Calculated properties

a free-standing (10-11) film of 2 cation layers cut from hexagonal (P-3m1) La2O3 (3.9 x 3.9 x 6.1 Å reference cell for hkl, uncovered surfaces) was studied in r²SCAN+rVV10 (remark: not checked against measurements; the film left that phase as it relaxed, and what it became depends on the search), where its excess normal force per unit width per face along the 3.93 Å cell edge (positive in tension) equals 1.81 N/m, its half the slab's total excess 2D stress perpendicular to the 3.93 Å lattice vector (tensile positive) equals 0.97 N/m and its absolute off-diagonal in-plane component of the excess stress tensor per face, with one axis along the 3.93 Å cell edge equals 0.01 N/m.